Calculations on the band of the wag of PH2 bonded to Si (one mode per cell) at the reacting site after the step PH3(g) → PH2* + H* (at two neighbouring top atoms (bare Si and bare Si)) on otherwise hydrogen-terminated Si(111) surface (1.2 nm² cell) with GGA-PBEsol (remark: the product may have lower forms) yield a harmonic vibrational frequency of 604 cm⁻¹.